{"formula": "HfZrO4", "sg": "Pc", "case": "Ti on Hf's site next to interstitial H, polar orthorhombic phase, Hf and Zr in alternate (001) planes, charge -3, spin 1, about C1 symmetry, nucleus: Ti with 7 O at 2.18 to 2.42 Å, part of the defect and with the most spin", "xc": "HSE06 hybrid DFT", "remark": "not checked against measurements", "quadrupole coupling constant eQV_zz/h for titanium-47 [MHz]": -25.5, "quadrupolar asymmetry parameter η_Q": 0.80}
{"formula": "HfSiO4", "sg": "I41/amd", "case": "Al on Si's site next to Ti on Hf's site, charge 0, spin 1/2, about Cs symmetry, nucleus: Ti with 8 O at 1.93 to 2.31 Å, part of the defect, 2.12 Å from the atom with the most spin", "xc": "r2SCAN on HSE06 geometries", "remark": "not checked against measurements", "quadrupole coupling constant eQV_zz/h for titanium-47 [MHz]": 27.9}
{"formula": "magnesium oxide", "case": "vacancy–titanium complex (Va(Mg)–Ti(Mg)), charge -1, spin 1/2, about Cs symmetry, nucleus: Ti with 6 O at 1.95 to 2.17 Å, part of the defect and with the most spin", "xc": "DD-PBE0 on HSE06 geometries", "remark": "not checked against measurements", "quadrupole coupling constant eQV_zz/h for titanium-47 [MHz]": 37.7}
{"formula": "rutile titanium dioxide", "sg": "P4₂/mnm", "case": "vacancy–magnesium complex (Va(O)–Mg(Ti)), charge +1, spin 1/2, about C1 symmetry, nucleus: Ti with 6 O at 1.82 to 2.24 Å, 2.24 Å from the atom with the most spin", "xc": "r2SCAN on HSE06 geometries", "remark": "this charge is never the stable one", "quadrupole coupling constant eQV_zz/h for titanium-47 [MHz]": -21.4, "∫(ρ↑ − ρ↓) dV over the atom's Voronoi cell [electrons]": -0.015}
{"formula": "hafnium oxide", "sg": "Pca2₁", "case": "vacancy–titanium complex (Va(O)–Ti(Hf)), charge -2, spin 1, on the O site with 4 Hf at a mean 2.18 Å, about C1 symmetry, nucleus: Ti with 6 O at 2.19 to 2.36 Å, part of the defect and with the most spin", "xc": "HSE06 hybrid DFT", "remark": "not checked against measurements; the electron may be partly the host's own", "quadrupole coupling constant eQV_zz/h for titanium-47 [MHz]": -26.9, "quadrupolar asymmetry parameter η_Q": 0.53}
{"formula": "β-silicon nitride", "case": "titanium–aluminum complex (Ti(Si)–Al(Si)), charge 0, spin 1/2, about C1 symmetry, nucleus: Ti with 4 N at 1.83 to 1.89 Å, part of the defect, 4.48 Å from the atom with the most spin", "xc": "r2SCAN on HSE06 geometries", "remark": "not checked against measurements", "quadrupole coupling constant eQV_zz/h for titanium-47 [MHz]": -22.6}
{"formula": "aluminum nitride", "case": "titanium on the aluminum site (Ti(Al)), charge -1, spin 1, about C3v symmetry, nucleus: Ti with 4 N at 2.07 to 2.22 Å, part of the defect and with the most spin", "xc": "HSE06 hybrid DFT", "remark": "not checked against measurements", "quadrupole coupling constant eQV_zz/h for titanium-47 [MHz]": 3.91, "quadrupolar asymmetry parameter η_Q": 0.00}
{"formula": "monoclinic zirconia", "case": "oxygen–titanium complex (Oᵢ–Ti(Zr)), charge -1, spin 1/2, about C1 symmetry, nucleus: Ti with 7 O at 1.84 to 2.61 Å, part of the defect, 3.64 Å from the atom with the most spin", "xc": "r2SCAN on HSE06 geometries", "remark": "not checked against measurements; this charge is never the stable one; the sign means little, as η is near 1", "quadrupole coupling constant eQV_zz/h for titanium-47 [MHz]": -25.5}